{"compound": "La5PtAg4", "space_group": "P4/mmm", "method": "r²SCAN", "mean Bader basin volume (La) [Å³]": 24.1, "mean Bader basin volume (Pt) [Å³]": 29.9, "mean Bader basin volume (Ag) [Å³]": 30.2}
{"compound": "La4Rh2Cu", "space_group": "Cm", "method": "r²SCAN", "mean Bader basin volume (La) [Å³]": 26.9, "mean Bader basin volume (Rh) [Å³]": 29.0, "mean Bader basin volume (Cu) [Å³]": 27.1}
{"compound": "K2Mg(H2P2O7)2·2H2O", "space_group": "P-1", "method": "r²SCAN", "mean Bader basin volume (K) [Å³]": 20.9, "mean Bader basin volume (Mg) [Å³]": 4.6, "mean Bader basin volume (H) [Å³]": 1.5, "mean Bader basin volume (P) [Å³]": 2.9, "mean Bader basin volume (O) [Å³]": 17.4}
{"compound": "LaZrTiIr2", "space_group": "I-4m2", "method": "r²SCAN", "mean Bader basin volume (La) [Å³]": 22.6, "mean Bader basin volume (Zr) [Å³]": 14.6, "mean Bader basin volume (Ti) [Å³]": 11.5, "mean Bader basin volume (Ir) [Å³]": 29.4}
{"compound": "Sr2Au2Ge3", "space_group": "Cmcm", "method": "r²SCAN", "mean Bader basin volume (Sr) [Å³]": 18.8, "mean Bader basin volume (Au) [Å³]": 25.2, "mean Bader basin volume (Ge) [Å³]": 24.4}
{"compound": "ScAuZnIn", "space_group": "F-43m", "method": "r²SCAN", "mean Bader basin volume (Sc) [Å³]": 11.4, "mean Bader basin volume (Au) [Å³]": 25.4, "mean Bader basin volume (Zn) [Å³]": 17.9, "mean Bader basin volume (In) [Å³]": 19.4}
{"compound": "LaRh2Al9", "space_group": "I41/amd", "method": "r²SCAN", "mean Bader basin volume (La) [Å³]": 22.7, "mean Bader basin volume (Rh) [Å³]": 32.4, "mean Bader basin volume (Al) [Å³]": 12.6}
{"compound": "C32H36Al2Cl2CrN2S2", "space_group": "P-1", "method": "r²SCAN+rVV10", "mean Bader basin volume (Cl) [Å³]": 29.3}
{"compound": "BaNiF5", "space_group": "P212121", "method": "r²SCAN+U", "mean Bader basin volume (Ba) [Å³]": 22.7, "mean Bader basin volume (Ni) [Å³]": 7.1, "mean Bader basin volume (F) [Å³]": 13.0}
{"compound": "Mg2Pd4InSn", "space_group": "R-3m", "method": "r²SCAN", "mean Bader basin volume (Mg) [Å³]": 5.6, "mean Bader basin volume (Pd) [Å³]": 21.5, "mean Bader basin volume (In) [Å³]": 17.5, "mean Bader basin volume (Sn) [Å³]": 18.8}
{"compound": "Cs3Ca2PuCl9", "space_group": "P-3m1", "method": "r²SCAN+U", "mean Bader basin volume (Cs) [Å³]": 41.3, "mean Bader basin volume (Ca) [Å³]": 12.8, "mean Bader basin volume (Pu) [Å³]": 23.3, "mean Bader basin volume (Cl) [Å³]": 35.7}
{"compound": "La2V2N5", "space_group": "C2/m", "method": "r²SCAN", "mean Bader basin volume (La) [Å³]": 18.7, "mean Bader basin volume (V) [Å³]": 7.8, "mean Bader basin volume (N) [Å³]": 13.6}
{"compound": "Cr2Pd4Cu3", "space_group": "C2/m", "method": "r²SCAN", "mean Bader basin volume (Cr) [Å³]": 10.7, "mean Bader basin volume (Pd) [Å³]": 16.5, "mean Bader basin volume (Cu) [Å³]": 12.0}
{"compound": "MoPd5Cu4", "space_group": "P4/mmm", "method": "r²SCAN", "mean Bader basin volume (Mo) [Å³]": 13.9, "mean Bader basin volume (Pd) [Å³]": 15.6, "mean Bader basin volume (Cu) [Å³]": 11.0}
{"compound": "PuRu3B2", "space_group": "P6/mmm", "method": "r²SCAN", "mean Bader basin volume (Pu) [Å³]": 18.3, "mean Bader basin volume (Ru) [Å³]": 14.9, "mean Bader basin volume (B) [Å³]": 7.6}
{"compound": "Ba2Pd4InBi3", "space_group": "P-4m2", "method": "r²SCAN+rVV10", "mean Bader basin volume (Ba) [Å³]": 26.9, "mean Bader basin volume (Pd) [Å³]": 23.5, "mean Bader basin volume (In) [Å³]": 23.1, "mean Bader basin volume (Bi) [Å³]": 28.1}
{"compound": "Cs3SmEr2S6", "space_group": "C2/m", "method": "r²SCAN+rVV10", "mean Bader basin volume (Cs) [Å³]": 34.8, "mean Bader basin volume (Sm) [Å³]": 17.9, "mean Bader basin volume (Er) [Å³]": 15.1, "mean Bader basin volume (S) [Å³]": 31.8}
{"compound": "Mg8RhIr2", "space_group": "Immm", "method": "r²SCAN", "mean Bader basin volume (Mg) [Å³]": 6.5, "mean Bader basin volume (Rh) [Å³]": 47.1, "mean Bader basin volume (Ir) [Å³]": 46.5}
{"compound": "V2Te3", "space_group": "C2/m", "method": "r²SCAN+rVV10", "mean Bader basin volume (V) [Å³]": 12.3, "mean Bader basin volume (Te) [Å³]": 32.3}
{"compound": "AsS5Cl", "space_group": "P1", "method": "r²SCAN+rVV10", "mean Bader basin volume (As) [Å³]": 22.4, "mean Bader basin volume (S) [Å³]": 25.7, "mean Bader basin volume (Cl) [Å³]": 30.4}
{"compound": "Hf4AlC2S", "space_group": "P-6m2", "method": "r²SCAN", "mean Bader basin volume (Hf) [Å³]": 13.3, "mean Bader basin volume (Al) [Å³]": 24.5, "mean Bader basin volume (C) [Å³]": 14.1, "mean Bader basin volume (S) [Å³]": 20.0}
{"compound": "Na4Ga3Ge3O12Br", "space_group": "P-43n", "method": "r²SCAN", "mean Bader basin volume (Na) [Å³]": 9.5, "mean Bader basin volume (Ga) [Å³]": 9.2, "mean Bader basin volume (Ge) [Å³]": 8.2, "mean Bader basin volume (O) [Å³]": 19.1, "mean Bader basin volume (Br) [Å³]": 53.7}
{"compound": "C16H22O2", "space_group": "P-1", "method": "r²SCAN+rVV10", "mean Bader basin volume (C) [Å³]": 9.3, "mean Bader basin volume (H) [Å³]": 6.5, "mean Bader basin volume (O) [Å³]": 15.8}
{"compound": "Ba2RhZn", "space_group": "P21/m", "method": "r²SCAN", "mean Bader basin volume (Ba) [Å³]": 33.8, "mean Bader basin volume (Rh) [Å³]": 35.5, "mean Bader basin volume (Zn) [Å³]": 29.2}
{"compound": "LiMoO2(PO4)", "space_group": "P21/c", "method": "r²SCAN", "mean Bader basin volume (Li) [Å³]": 3.2, "mean Bader basin volume (Mo) [Å³]": 9.0, "mean Bader basin volume (P) [Å³]": 2.7, "mean Bader basin volume (O) [Å³]": 15.4}
{"compound": "Bi2NiOsO8", "space_group": "P-1", "method": "r²SCAN+U", "mean Bader basin volume (Bi) [Å³]": 18.0, "mean Bader basin volume (Ni) [Å³]": 9.2, "mean Bader basin volume (Os) [Å³]": 9.1, "mean Bader basin volume (O) [Å³]": 14.4}
{"compound": "NiPt12In3", "space_group": "P4/mmm", "method": "r²SCAN", "mean Bader basin volume (Ni) [Å³]": 10.0, "mean Bader basin volume (Pt) [Å³]": 17.0, "mean Bader basin volume (In) [Å³]": 12.7}
{"compound": "La4IrAsTe2", "space_group": "P2/m", "method": "r²SCAN+rVV10", "mean Bader basin volume (La) [Å³]": 23.4, "mean Bader basin volume (Ir) [Å³]": 35.3, "mean Bader basin volume (As) [Å³]": 35.3, "mean Bader basin volume (Te) [Å³]": 42.7}
{"compound": "Li2MnV(PO4)2F2", "space_group": "P-1", "method": "r²SCAN+U", "mean Bader basin volume (Li) [Å³]": 3.2, "mean Bader basin volume (Mn) [Å³]": 7.8, "mean Bader basin volume (V) [Å³]": 7.7, "mean Bader basin volume (P) [Å³]": 2.8, "mean Bader basin volume (O) [Å³]": 15.0, "mean Bader basin volume (F) [Å³]": 13.3}
{"compound": "MgSe", "space_group": "P42/mnm", "method": "r²SCAN+rVV10", "mean Bader basin volume (Mg) [Å³]": 6.8, "mean Bader basin volume (Se) [Å³]": 47.4}
{"compound": "AcMn3Ga4O12", "space_group": "Im-3", "method": "r²SCAN+U", "mean Bader basin volume (Mn) [Å³]": 8.9, "mean Bader basin volume (Ga) [Å³]": 6.9, "mean Bader basin volume (Ac) [Å³]": 17.6, "mean Bader basin volume (O) [Å³]": 11.3}
{"compound": "YCoC", "space_group": "P4/mmm", "method": "r²SCAN", "mean Bader basin volume (Y) [Å³]": 14.5, "mean Bader basin volume (Co) [Å³]": 17.7, "mean Bader basin volume (C) [Å³]": 13.8}